DFT results

Task: estimate the HISS result for Al_Ga + H near the interface of amorphous Al2O3 on amorphous InGa3Zn2O8 (d_int = 2.1 Å (in a-InGa3Zn2O8, from interface #1)) (remark: one site in one model; not checked against measurements).
Answer: energy released on binding a free H atom, with the Fermi level at the valence-band maximum of amorphous InGa3Zn2O8 6.18 eV, energy required to remove the H atom to a free atom, with the Fermi level at midgap of amorphous InGa3Zn2O8 4.28 eV and energy released on binding a free H atom, with the Fermi level at the conduction-band minimum of amorphous InGa3Zn2O8 2.37 eV

Q: What does r2SCAN give for defect complex of an oxygen vacancy and an added hydrogen atom near the a-Al2O3/a-InGaZnO4 heterointerface (d_int = 1.4 Å (in a-Al2O3, from interface #2)) (remark: one site in one model; not checked against measurements)?
A: The energy released on binding a free H atom, with the defect in charge state +1 both before and after is 4.08 eV.

Q: What does HSE06 give for V_O–H complex near the a-SiO2/a-InGaZnO4 interface, model 2 (d_int = 0.5 Å (in a-SiO2, from interface #2)) (remark: one site in one model; includes a wider rearrangement of the stack; the passivant doesn't stay bonded at the defect; its depth differs with its charge; not checked against measurements)?
A: The energy released on binding a free H atom, with the Fermi level at the valence-band maximum of amorphous InGaZnO4 is 5.33 eV and the energy required to remove the H atom to a free atom, with the Fermi level at midgap of amorphous InGaZnO4 is 4.02 eV.

Task: estimate the r2SCAN result for Sn_Ga + H near the interface of amorphous HfO2 on amorphous InGa3Zn2O8 (d_int = 6.3 Å (in a-InGa3Zn2O8, from interface #1)) (remark: one site in one model; not checked against measurements).
Answer: energy released on binding a free H atom, with the Fermi level at the valence-band maximum of amorphous InGa3Zn2O8 4.62 eV, energy required to remove the H atom to a free atom, with the Fermi level at midgap of amorphous InGa3Zn2O8 3.76 eV and energy released on binding a free H atom, with the Fermi level at the conduction-band minimum of amorphous InGa3Zn2O8 2.91 eV

Task: estimate the r2SCAN result for a near-interfacial (V_In + H) defect in the a-Al2O3/bixbyite In2O3(001) heterostructure (3.7 Å deep in bixbyite-phase In2O3, relative to interface 1) (remark: one site in one model; not checked against measurements).
Answer: energy released on binding a free H atom, with the defect in charge state 0 both before and after 4.57 eV, energy released on binding a free H atom, with the defect in charge state -1 both before and after 5.57 eV, energy released on binding a free H atom, with the defect in charge state -2 both before and after 5.60 eV, E_b(H) (isolated-atom reference, E_F = E_V of bixbyite In2O3, positive if bound) 5.51 eV, hydrogen binding energy referenced to the isolated atom (Fermi energy at the center of the bixbyite In2O3 bandgap, positive if favorable) 5.27 eV and H removal energy referenced to the free atom at E_F = E_v + E_g of bixbyite In2O3 (positive if bound) 5.06 eV

Task: estimate the HISS result for defect complex of an oxygen vacancy and an added hydrogen atom near the a-HfO2/a-In3GaZn2O8 heterointerface (d_int = 5.1 Å (in a-HfO2, from interface #1)) (remark: one site in one model; the defect moves or rebonds away from this site; a lower structure may be missing; the passivant doesn't stay bonded at the defect; not checked against measurements).
Answer: energy released on binding a free H atom, with the Fermi level at the valence-band maximum of amorphous In3GaZn2O8 5.35 eV and energy required to remove the H atom to a free atom, with the Fermi level at midgap of amorphous In3GaZn2O8 3.76 eV

Q: What does HISS give for phosphorus substituting for silicon with added hydrogen close to the interface between SiO2 and Si(001) (3.7 Å deep in Si, measured from interface 1) (remark: one site in one model; not checked against measurements)?
A: The E_b vs. free H atom (E_F = E_V of Si, positive if bound) is 1.36 eV, the energy required to remove H as a free atom with E_F at the center of the Si bandgap is 1.29 eV and the energy gained on binding a free hydrogen atom when the Fermi level lies at the conduction band minimum of silicon is 1.99 eV.

Task: estimate the HSE06 result for defect complex of an oxygen vacancy and an added hydrogen atom near the a-Al2O3/a-In3GaZn2O8 heterointerface (d_int = 1.3 Å (in a-In3GaZn2O8, from interface #1)) (remark: one site in one model; a nearby site is lower; a lower state of another sort isn't counted; a lower structure may be missing; the passivant doesn't stay bonded at the defect; not checked against measurements).
Answer: energy released on binding a free H atom, with the defect in charge state +2 both before and after 2.20 eV

Task: estimate the HSE06 result for defect complex of an oxygen vacancy and an added hydrogen atom near the a-Al2O3/a-InGaZn4O7 heterointerface (d_int = 0.7 Å (in a-Al2O3, from interface #1)) (remark: one site in one model; includes a wider rearrangement of the stack; not checked against measurements).
Answer: energy released on binding a free H atom, with the defect in charge state +1 both before and after 3.67 eV

Task: estimate the r2SCAN result for defect complex of an oxygen vacancy and an added hydrogen atom near the a-HfO2/a-InGaZn4O7 heterointerface (d_int = 1.8 Å (in a-HfO2, from interface #1)) (remark: one site in one model; the defect moves or rebonds away from this site; a lower structure may be missing; includes a wider rearrangement of the stack; not checked against measurements).
Answer: energy released on binding a free H atom, with the defect in charge state +2 both before and after 0.01 eV

Task: estimate the HISS result for an O vacancy with added H near the interface of amorphous HfO2 on amorphous In2O3 (2.0 Å into the amorphous HfO2 from interface 1) (remark: one site in one model; a lower structure may be missing; the passivant doesn't stay bonded at the defect; not checked against measurements).
Answer: energy released on binding a free H atom, with the Fermi level at the valence-band maximum of amorphous In2O3 6.52 eV, energy required to remove the H atom to a free atom, with the Fermi level at midgap of amorphous In2O3 5.04 eV and energy released on binding a free H atom, with the Fermi level at the conduction-band minimum of amorphous In2O3 3.56 eV